LiGaTi2O6 (space group Cm)
functional: DFT-r2SCAN
remark: without LO-TO splitting
highest optical phonon frequency at Γ: 772 1/cm

Ti₂HfO₆ (space group P4₂/mnm, #136)
functional: DFT-HSE06
remark: without LO-TO splitting
highest optical phonon frequency at Γ: 823 1/cm

V₃Ti₂O₁₀ (space group Pmn2₁, #31)
functional: HSEsol
remark: without LO-TO splitting
highest optical phonon frequency at Γ: 862 1/cm

VAlCa₂O₆ (space group P2₁/c, #14)
functional: r2SCAN+U
remark: without LO-TO splitting
highest optical phonon frequency at Γ: 828 1/cm

WLiSbO₆ (space group R3, #146)
functional: DFT-r2SCAN
remark: without LO-TO splitting
highest optical phonon frequency at Γ: 938 1/cm

V₂Sr₂BaO₈ (space group R3̄m, #166)
functional: r2SCAN+rVV10
remark: without LO-TO splitting
highest optical phonon frequency at Γ: 884 1/cm

Ca₂Mg₂CN₄ (space group R3̄m, #166)
functional: DFT-HSE06
remark: without LO-TO splitting
highest optical phonon frequency at Γ: 2208 1/cm

Na2LiMnF5 (space group Ima2)
functional: r2SCAN+U
remark: without LO-TO splitting
highest optical phonon frequency at Γ: 520 1/cm

Ba3BO4F (space group I4/mcm)
functional: DFT-r2SCAN
remark: without LO-TO splitting
highest optical phonon frequency at Γ: 799 1/cm

Zn₁₀Si₉As₄P₁₂Te₄ (space group I4̄, #82)
functional: r2SCANh
remark: without LO-TO splitting
highest optical phonon frequency at Γ: 484 1/cm

LaO(O2) (space group Cmcm)
functional: r2SCAN+rVV10
remark: without LO-TO splitting
highest optical phonon frequency at Γ: 1228 1/cm

IrSiTe (space group P21/c)
functional: HSEsol
remark: without LO-TO splitting
highest optical phonon frequency at Γ: 494 1/cm

Zr₂Be₂Ba₄NaB₆O₁₈ICl₂ (space group P4₂nm, #102)
functional: DFT-r2SCAN
remark: without LO-TO splitting
highest optical phonon frequency at Γ: 1393 1/cm

Bi₂Ti₂O₇ (bismuth pyrotitanate) (space group Cc, #9)
functional: r2SCANh
remark: without LO-TO splitting
highest optical phonon frequency at Γ: 803 1/cm

Be₂Mg₃O₂N₂ (space group R3̄m, #166)
functional: DFT-HSE06
remark: without LO-TO splitting
highest optical phonon frequency at Γ: 944 1/cm

Re₃Si₄Te₃ (space group Im3̄m, #229)
functional: HSEsol
remark: without LO-TO splitting
highest optical phonon frequency at Γ: 391 1/cm

SiTeO₄ (space group P2₁/m, #11)
functional: r2SCAN+D4
remark: without LO-TO splitting
highest optical phonon frequency at Γ: 1044 1/cm

Ti₇SiO₁₆ (space group R3̄, #148)
functional: r2SCANh
remark: without LO-TO splitting
highest optical phonon frequency at Γ: 752 1/cm

Mg₂Si₅O₁₂ (space group I222, #23)
functional: DFT-r2SCAN
remark: without LO-TO splitting
highest optical phonon frequency at Γ: 1173 1/cm

RbNbO3 (space group P4mm)
functional: DFT-r2SCAN
remark: without LO-TO splitting
highest optical phonon frequency at Γ: 854 1/cm

AlIn₂AgO₅ (space group P6̄m2, #187)
functional: DFT-r2SCAN
remark: without LO-TO splitting
highest optical phonon frequency at Γ: 717 1/cm

Sn₃TiO₈ (space group Cmmm, #65)
functional: DFT-r2SCAN
remark: without LO-TO splitting
highest optical phonon frequency at Γ: 772 1/cm

CaGaB3O7 (space group Cmme)
functional: DFT-r2SCAN
remark: without LO-TO splitting
highest optical phonon frequency at Γ: 1210 1/cm

La₂SrSi₂O₈ (space group R3̄m, #166)
functional: r2SCAN+rVV10
remark: without LO-TO splitting
highest optical phonon frequency at Γ: 922 1/cm